DFT results

La$_2$Si$_2$O$_7$ (C2/m) by SevenNet-l3i5+D3(BJ) (machine-learned potential) → energy of formation -3.2 eV per atom
PdTa$_3$ (Pm$\bar{3}$n) by mBEEF → energy of formation -0.2 eV per atom
TaBa$_2$S$_2$Se$_2$ (I4/mmm) by rev-vdW-DF2 (remark: doubtful: it includes the strain energy of another functional's geometry) → energy of formation -1.8 eV per atom
CuSc$_5$Se$_5$S$_3$ (Cm) by DFT-HSE06 → energy of formation -1.8 eV per atom
TaRuO4 (I41md) by DFT (LDA) (remark: doubtful: it includes the strain energy of another functional's geometry) → energy of formation -2.4 eV per atom
TaSeS (Cm) by rVV10 → energy of formation -0.9 eV per atom
In4Ta3NbO16 (C2) by DFT-r2SCAN → energy of formation -2.6 eV per atom
Sn$_2$Nb$_2$TeS$_5$Se$_2$ (Cm) by rev-vdW-DF2 → energy of formation -0.6 eV per atom
RuLaNAs (P4/nmm) by DFT-PBEsol → energy of formation -0.9 eV per atom
SbAsO$_3$ (P2$_1$/c) by TM (remark: doubtful: it includes the strain energy of another functional's geometry) → energy of formation -1.4 eV per atom
CuAu$_2$Sc$_3$ (P4/mmm) by DFT-PBEsol → energy of formation -0.6 eV per atom
V$_4$GeSiN$_2$ (P$\bar{6}$m2) by DFT-HSE06 (remark: doubtful: it includes the strain energy of another functional's geometry) → energy of formation -0.8 eV per atom